First-principles data

Within r2SCAN meta-GGA, HfY<sub>2</sub>O<sub>5</sub> (space group No. 62) is found to have a rms displacement at 298 K (O, a) of 0.104 Å, a rms displacement at 298 K (O, b) of 0.087 Å and a rms displacement at 298 K (O, c) of 0.098 Å. Within r2SCAN meta-GGA, WGd<sub>3</sub>O<sub>6</sub>Cl<sub>3</sub> (space group No. 176) is found to have a rms displacement at 298 K (Gd, c) of 0.075 Å, a rms displacement at 298 K (Gd, perpendicular to c) of 0.077 Å, a rms displacement at 298 K (W, c) of 0.058 Å, a rms displacement at 298 K (W, perpendicular to c) of 0.059 Å, a rms displacement at 298 K (O, c) of 0.079 Å and a rms displacement at 298 K (O, perpendicular to c) of 0.082 Å. TbCl2F (space group C2/c) was studied in r2SCAN meta-GGA, where its rms displacement at 298 K (F, a) equals 0.121 Å, its rms displacement at 298 K (F, b) equals 0.133 Å and its rms displacement at 298 K (F, c) equals 0.121 Å. Within r2SCAN meta-GGA, RuPS (space group No. 14) is found to have a rms displacement at 298 K (Ru, a) of 0.047 Å, a rms displacement at 298 K (Ru, b) of 0.047 Å, a rms displacement at 298 K (Ru, c) of 0.046 Å, a rms displacement at 298 K (P, a) of 0.058 Å, a rms displacement at 298 K (P, b) of 0.056 Å and a rms displacement at 298 K (P, c) of 0.058 Å. ZnCa<sub>3</sub>ON<sub>2</sub> (space group No. 123) was studied in r2SCAN meta-GGA, where its rms displacement at 298 K (Ca, c) equals 0.075 Å, its rms displacement at 298 K (Ca, perpendicular to c) equals 0.078 Å, its rms displacement at 298 K (Zn, c) equals 0.072 Å, its rms displacement at 298 K (Zn, perpendicular to c) equals 0.089 Å, its rms displacement at 298 K (O, c) equals 0.075 Å and its rms displacement at 298 K (O, perpendicular to c) equals 0.093 Å. Within r2SCAN meta-GGA, CrON (space group No. 12) is found to have a rms displacement at 298 K (Cr, a) of 0.047 Å, a rms displacement at 298 K (Cr, b) of 0.052 Å, a rms displacement at 298 K (Cr, c) of 0.047 Å, a rms displacement at 298 K (O, a) of 0.061 Å, a rms displacement at 298 K (O, b) of 0.067 Å and a rms displacement at 298 K (O, c) of 0.057 Å. SnFeSbO<sub>6</sub> (space group No. 102) was studied in r2SCAN+U, where its rms displacement at 298 K (O, c) equals 0.062 Å and its rms displacement at 298 K (O, perpendicular to c) equals 0.077 Å. Cr<sub>2</sub>CaBa<sub>2</sub>O<sub>6</sub> (space group No. 139) was studied in r2SCAN+U, where its rms displacement at 298 K (O, c) equals 0.089 Å and its rms displacement at 298 K (O, perpendicular to c) equals 0.080 Å. Within r2SCAN meta-GGA, Be<sub>3</sub>P<sub>2</sub> (space group No. 137) is found to have a rms displacement at 298 K (Be, c) of 0.094 Å, a rms displacement at 298 K (Be, perpendicular to c) of 0.095 Å, a rms displacement at 298 K (P, c) of 0.076 Å and a rms displacement at 298 K (P, perpendicular to c) of 0.077 Å. AsPO<sub>4</sub> (space group No. 62) was studied in r2SCAN+rVV10, where its rms displacement at 298 K (As, a) equals 0.095 Å, its rms displacement at 298 K (As, b) equals 0.092 Å, its rms displacement at 298 K (As, c) equals 0.096 Å, its rms displacement at 298 K (P, a) equals 0.089 Å, its rms displacement at 298 K (P, b) equals 0.078 Å and its rms displacement at 298 K (P, c) equals 0.091 Å. olivine-type Al<sub>2</sub>MgS<sub>4</sub> was studied in r2SCAN meta-GGA, where its rms displacement at 298 K (S, a) equals 0.088 Å, its rms displacement at 298 K (S, b) equals 0.084 Å and its rms displacement at 298 K (S, c) equals 0.082 Å. ZnDyPO (space group No. 166) was studied in r2SCAN meta-GGA, where its rms displacement at 298 K (Dy, c) equals 0.067 Å, its rms displacement at 298 K (Dy, perpendicular to c) equals 0.067 Å, its rms displacement at 298 K (Zn, c) equals 0.100 Å, its rms displacement at 298 K (Zn, perpendicular to c) equals 0.087 Å, its rms displacement at 298 K (P, c) equals 0.076 Å and its rms displacement at 298 K (P, perpendicular to c) equals 0.076 Å. Within r2SCAN meta-GGA, 2H-AuAlO2 (space group P63/mmc) is found to have a rms displacement at 298 K (Au, c) of 0.059 Å, a rms displacement at 298 K (Au, perpendicular to c) of 0.069 Å, a rms displacement at 298 K (Al, c) of 0.065 Å, a rms displacement at 298 K (Al, perpendicular to c) of 0.057 Å, a rms displacement at 298 K (O, c) of 0.063 Å and a rms displacement at 298 K (O, perpendicular to c) of 0.065 Å. SrV2O(PO4)2 (space group Pnma) was studied in r2SCAN+U, where its rms displacement at 298 K (P, a) equals 0.071 Å, its rms displacement at 298 K (P, b) equals 0.064 Å, its rms displacement at 298 K (P, c) equals 0.090 Å, its rms displacement at 298 K (O, a) equals 0.097 Å, its rms displacement at 298 K (O, b) equals 0.094 Å and its rms displacement at 298 K (O, c) equals 0.116 Å. orthorhombic TiGd<sub>2</sub>O<sub>5</sub> was studied in r2SCAN meta-GGA, where its rms displacement at 298 K (Gd, a) equals 0.090 Å, its rms displacement at 298 K (Gd, b) equals 0.065 Å, its rms displacement at 298 K (Gd, c) equals 0.082 Å, its rms displacement at 298 K (Ti, a) equals 0.079 Å, its rms displacement at 298 K (Ti, b) equals 0.060 Å and its rms displacement at 298 K (Ti, c) equals 0.075 Å. Within r2SCAN meta-GGA, La2TeO6 (space group P212121) is found to have a rms displacement at 298 K (O, a) of 0.095 Å, a rms displacement at 298 K (O, b) of 0.096 Å and a rms displacement at 298 K (O, c) of 0.092 Å. Within r2SCAN+U, langasite-type NbFe<sub>3</sub>Sr<sub>3</sub>Si<sub>2</sub>O<sub>14</sub> is found to have a rms displacement at 298 K (Si, c) of 0.079 Å, a rms displacement at 298 K (Si, perpendicular to c) of 0.085 Å, a rms displacement at 298 K (O, c) of 0.106 Å and a rms displacement at 298 K (O, perpendicular to c) of 0.116 Å. CrPtSbO<sub>6</sub> (space group No. 102) was studied in r2SCAN+U, where its rms displacement at 298 K (Pt, c) equals 0.041 Å, its rms displacement at 298 K (Pt, perpendicular to c) equals 0.045 Å, its rms displacement at 298 K (Cr, c) equals 0.048 Å, its rms displacement at 298 K (Cr, perpendicular to c) equals 0.054 Å, its rms displacement at 298 K (Sb, c) equals 0.044 Å and its rms displacement at 298 K (Sb, perpendicular to c) equals 0.050 Å. Within r2SCAN+U, MnSrSeO<sub>6</sub> (space group No. 149) is found to have a rms displacement at 298 K (O, c) of 0.087 Å and a rms displacement at 298 K (O, perpendicular to c) of 0.079 Å. ScSi<sub>4</sub>B<sub>18</sub>C (space group No. 12) was studied in r2SCAN meta-GGA, where its rms displacement at 298 K (Sc, a) equals 0.098 Å, its rms displacement at 298 K (Sc, b) equals 0.105 Å, its rms displacement at 298 K (Sc, c) equals 0.099 Å, its rms displacement at 298 K (Si, a) equals 0.059 Å, its rms displacement at 298 K (Si, b) equals 0.060 Å and its rms displacement at 298 K (Si, c) equals 0.060 Å. FeNiAgF<sub>6</sub> (space group No. 163) was studied in r2SCAN+U, where its rms displacement at 298 K (F, c) equals 0.149 Å and its rms displacement at 298 K (F, perpendicular to c) equals 0.128 Å. Within r2SCAN meta-GGA, GaPrO<sub>3</sub> (space group No. 62) is found to have a rms displacement at 298 K (Pr, a) of 0.071 Å, a rms displacement at 298 K (Pr, b) of 0.065 Å, a rms displacement at 298 K (Pr, c) of 0.067 Å, a rms displacement at 298 K (Ga, a) of 0.059 Å, a rms displacement at 298 K (Ga, b) of 0.058 Å and a rms displacement at 298 K (Ga, c) of 0.058 Å. BaSn3S6 (space group P21/m) was studied in r2SCAN+rVV10, where its rms displacement at 298 K (S, a) equals 0.111 Å, its rms displacement at 298 K (S, b) equals 0.103 Å and its rms displacement at 298 K (S, c) equals 0.112 Å. Within r2SCAN meta-GGA, alpha-CuNaPO<sub>4</sub> is found to have a rms displacement at 298 K (Na, a) of 0.125 Å, a rms displacement at 298 K (Na, b) of 0.122 Å, a rms displacement at 298 K (Na, c) of 0.125 Å, a rms displacement at 298 K (Cu, a) of 0.089 Å, a rms displacement at 298 K (Cu, b) of 0.098 Å and a rms displacement at 298 K (Cu, c) of 0.079 Å. Sr<sub>6</sub>CaHfB<sub>6</sub>O<sub>18</sub> (space group No. 148) was studied in r2SCAN meta-GGA, where its rms displacement at 298 K (B, c) equals 0.080 Å, its rms displacement at 298 K (B, perpendicular to c) equals 0.082 Å, its rms displacement at 298 K (O, c) equals 0.093 Å and its rms displacement at 298 K (O, perpendicular to c) equals 0.102 Å. Within r2SCAN+rVV10, UMg<sub>2</sub>Na<sub>3</sub>Te<sub>6</sub> (space group No. 12) is found to have a rms displacement at 298 K (U, a) of 0.097 Å, a rms displacement at 298 K (U, b) of 0.097 Å, a rms displacement at 298 K (U, c) of 0.110 Å, a rms displacement at 298 K (Te, a) of 0.115 Å, a rms displacement at 298 K (Te, b) of 0.115 Å and a rms displacement at 298 K (Te, c) of 0.121 Å. Within r2SCAN+U, MnGe<sub>2</sub>O<sub>6</sub> (space group No. 136) is found to have a rms displacement at 298 K (Mn, c) of 0.044 Å, a rms displacement at 298 K (Mn, perpendicular to c) of 0.049 Å, a rms displacement at 298 K (Ge, c) of 0.045 Å, a rms displacement at 298 K (Ge, perpendicular to c) of 0.052 Å, a rms displacement at 298 K (O, c) of 0.055 Å and a rms displacement at 298 K (O, perpendicular to c) of 0.066 Å. Within r2SCAN meta-GGA, Mn<sub>2</sub>Ca<sub>2</sub>O<sub>2</sub>SeS (space group No. 8) is found to have a rms displacement at 298 K (Ca, a) of 0.104 Å, a rms displacement at 298 K (Ca, b) of 0.090 Å, a rms displacement at 298 K (Ca, c) of 0.097 Å, a rms displacement at 298 K (Mn, a) of 0.102 Å, a rms displacement at 298 K (Mn, b) of 0.106 Å and a rms displacement at 298 K (Mn, c) of 0.107 Å. CaVC<sub>2</sub>O<sub>6</sub> (space group No. 148) was studied in r2SCAN+U, where its rms displacement at 298 K (Ca, c) equals 0.087 Å, its rms displacement at 298 K (Ca, perpendicular to c) equals 0.088 Å, its rms displacement at 298 K (V, c) equals 0.082 Å, its rms displacement at 298 K (V, perpendicular to c) equals 0.070 Å, its rms displacement at 298 K (C, c) equals 0.087 Å and its rms displacement at 298 K (C, perpendicular to c) equals 0.078 Å. SnK<sub>2</sub>O<sub>3</sub> (space group No. 62) was studied in r2SCAN meta-GGA, where its rms displacement at 298 K (O, a) equals 0.114 Å, its rms displacement at 298 K (O, b) equals 0.121 Å and its rms displacement at 298 K (O, c) equals 0.141 Å. Within r2SCAN+rVV10, Au<sub>3</sub>Rb<sub>5</sub>O<sub>2</sub> (space group No. 55) is found to have a rms displacement at 298 K (Rb, a) of 0.166 Å, a rms displacement at 298 K (Rb, b) of 0.162 Å, a rms displacement at 298 K (Rb, c) of 0.166 Å, a rms displacement at 298 K (Au, a) of 0.171 Å, a rms displacement at 298 K (Au, b) of 0.163 Å and a rms displacement at 298 K (Au, c) of 0.160 Å. Within r2SCAN meta-GGA, GaScCu<sub>2</sub>O<sub>4</sub> (space group No. 164) is found to have a rms displacement at 298 K (O, c) of 0.067 Å and a rms displacement at 298 K (O, perpendicular to c) of 0.078 Å.